DFT results

With r2SCAN, we obtain for ZrPdAs2 (P4/nmm, No. 129) a plasma frequency of 4.56 eV, a rms Fermi velocity of 4.75 ×10⁵ m/s, a resistivity times mean free path of 15.7 ×10⁻¹⁶ Ω m², a lowest plasma frequency of 3.04 eV, a highest plasma frequency of 5.16 eV and a resistivity times mean free path along best axis of 12.6 ×10⁻¹⁶ Ω m².
With r2SCAN, we obtain for PtAuGa2 (C2/m) a unscreened plasma energy of free electrons of 7.66 eV, a least unscreened plasma energy over polarisations of 5.26 eV, a lowest plasmon of 12.76 eV, a plasmonic quality −ε1/ε2 at 633 nm of 0.62, a sunlight absorbed by an opaque piece of 31 % and a daylight through a 10 nm film of 33 %.
Calculations on Y4Ga5Si2 (P2/m, No. 10) with r2SCAN yield a bulk modulus of 80 GPa.
Calculations on Mn2RhPt (P4/mmm, No. 123) with r2SCAN yield a colour CIELAB (L*) of 84, a colour CIELAB (a*) of -2, a colour CIELAB (b*) of -1 and a colour CIELAB (C*) of 3.